{"compound": "clean α-Al2O3(0001) surface", "system": "ordered monolayer of the carboxylic acid C13H10O2 (R-COOH → RCOO* + H*, R = biphenyl-4-yl, H* on a surface anion)", "method": "optB88-vdW on rev-vdW-DF2 geometries", "remark": "this kind of calculation missed its lab check", "packing density with the lowest energy per molecule among 2.56, 3.41 and 5.11 [molecules/nm²]": 3.41}
{"compound": "rhombohedral MoS2", "system": "boron interstitial", "method": "r2SCAN+rVV10", "Bader charge of the B atom in charge state +2 [e]": 1.27, "Bader charge of the B atom in charge state +1 [e]": 1.17, "Bader charge of the B atom in charge state 0 [e]": 0.39, "Bader charge of the B atom in charge state -1 [e]": 0.38}
{"compound": "initial complex formed between Pt(CH3)2(CO) and HCl in the gas phase before the oxidative-addition step that yields PtH(CH3)2Cl(CO)", "system": "multiplicity: singlet", "method": "PBE0-D3(BJ)//ωB97X-D3(BJ)", "remark": "not checked against measurements", "298 K enthalpy referenced to the isolated reactants [kJ/mol]": -41.9}
{"compound": "methylated silica glass (SiCOH) with three Si atoms for every two methyl groups (simulation cell Si27C18O45H54)", "system": "reaction Si-CH3 + HCl → Si-Cl + CH4 of one molecule with one Si-CH3 bond, transition state for one representative 1.84 Å Si–C bond, attacked Si coordinated by 3 O and 1 C, leaving C by 3 H and 1 Si at 107°, 112° and 113° to that bond", "method": "r2SCAN+rVV10", "remark": "the glass is a bond-switching model", "imaginary frequency ω_i of the unstable mode in an otherwise rigid glass [cm-1]": 207, "separation between the Si under attack and the departing C [Å]": 2.25, "d(Si–Cl) between the attacked atom and the Cl from the molecule [Å]": 2.71, "d(Cl_molecule–H_transferred) [Å]": 2.00, "distance between the leaving-group carbon and the transferring hydrogen [Å]": 1.16}